{"formula": "rocksalt LiCl(110) surface", "sg": "Fm-3m", "case": "8.9 Å thick film", "xc": "LAK", "remark": "doubtful: it includes the strain energy of another functional's geometry", "surface energy σ [J m-2]": 0.44}
{"formula": "Ta2O5", "sg": "Cmmm", "case": "neutral H_i, 28-atom supercell, Ta-rich conditions", "xc": "DFT-PBE", "remark": "doubtful: it includes the strain energy of another functional's geometry", "formation energy E_f [eV]": 0.41}